First-principles data

We ran B3LYP on chalcopyrite copper gallium sulfide and found that its net moment is 0.0 μB per atom. When Cs2Zn3SnP4 [C222] is calculated with r2SCAN+rVV10, the net moment is 0.0 μB per atom. We ran rev-vdW-DF2 on Ba<sub>3</sub>InN [C2/m, no. 12] and found that its net moment is 0.0 μB per atom. When MgCd<sub>2</sub>O<sub>3</sub> [Cmc2<sub>1</sub>, no. 36] is calculated with HSEsol, the net moment is 0.0 μB per atom. We ran rev-vdW-DF2 on Nb<sub>2</sub>AuAl<sub>3</sub> [P4/mmm, no. 123] and found that its net moment is 0.0 μB per atom. We ran r2SCAN on CaYCo<sub>4</sub> [F-43m, no. 216] and found that its net moment is 0.8 μB per atom. We ran r2SCAN on Ho<sub>2</sub>Pt<sub>6</sub>B [R-3m, no. 166] (remark: 4f moments left out) and found that its net moment is 0.0 μB per atom. When FeCo<sub>6</sub> [R-3, no. 148] is calculated with r2SCAN+rVV10, the net moment is 1.9 μB per atom. When Cu<sub>2</sub>ZnSnTe<sub>3</sub>Se [P1, no. 1] is calculated with r2SCAN, the net moment is 0.0 μB per atom. When Ag2MgGeO4 [I-4] is calculated with HSE06, the net moment is 0.0 μB per atom. When K<sub>3</sub>Ag(SCN)<sub>4</sub> [P2<sub>1</sub>/c, no. 14] is calculated with r2SCAN, the net moment is 0.0 μB per atom. When lithium zirconium nitride [P-3m1, no. 164] is calculated with rev-vdW-DF2, the net moment is 0.0 μB per atom. When LaYO2(O2) [P21/m] is calculated with HSE06, the net moment is 0.0 μB per atom. When SrLaMnNbO<sub>6</sub> [Pc, no. 7] is calculated with r2SCAN, the net moment is 0.0 μB per atom. When CdGaSbS [R3m, no. 160] is calculated with HSE06+D3, the net moment is 0.0 μB per atom. When CuMgInTe3 [C2221] is calculated with r2SCAN, the net moment is 0.0 μB per atom. When Ag<sub>2</sub>CdSnTe<sub>3</sub>Se [Cm, no. 8] is calculated with r2SCAN+rVV10, the net moment is 0.0 μB per atom. When PbBrF [P4/nmm] is calculated with r2SCAN, the net moment is 0.0 μB per atom. We ran HSE06 on Y<sub>3</sub>GaTe<sub>2</sub> [C2/m, no. 12] and found that its net moment is 0.0 μB per atom. We ran r2SCAN on Dy<sub>11</sub>Ni<sub>4</sub>In<sub>9</sub> [Cmmm, no. 65] (remark: 4f moments left out) and found that its net moment is 0.0 μB per atom. We ran r2SCAN+rVV10 on Ti<sub>2</sub>ON<sub>2</sub> [P1, no. 1] and found that its net moment is 0.0 μB per atom. When AgTaS2 [P63mc] is calculated with r2SCAN+rVV10, the net moment is 0.0 μB per atom. We ran r2SCAN on Sc3Mo4 [R-3m] (remark: the magnetic order is undecided) and found that its net moment is 0.1 μB per atom. We ran HSE06 on barium [Im-3m, no. 229] and found that its net moment is 0.0 μB per atom. When NbGe2 [P6222] is calculated with r2SCAN, the net moment is 0.0 μB per atom. When NiFeS<sub>4</sub> [P2<sub>1</sub>/c, no. 14] is calculated with r2SCAN, the net moment is 0.0 μB per atom. When LaTh<sub>4</sub>N<sub>5</sub> [I4/m, no. 87] is calculated with optB86b-vdW, the net moment is 0.0 μB per atom. We ran vdW-DF-cx on ScInS<sub>3</sub> [R3m, no. 160] and found that its net moment is 0.0 μB per atom. When magnesium tetraboride [Pnma, no. 62] is calculated with HSE06+D3, the net moment is 0.0 μB per atom. When Fe<sub>5</sub>B<sub>6</sub> [Cmmm, no. 65] is calculated with r2SCAN, the net moment is 0.8 μB per atom. When LaNi<sub>2</sub>Al<sub>5</sub> [Immm, no. 71] is calculated with r2SCAN, the net moment is 0.0 μB per atom. We ran r2SCAN+rVV10 on Al2Sn4O11 [P-1] and found that its net moment is 0.0 μB per atom.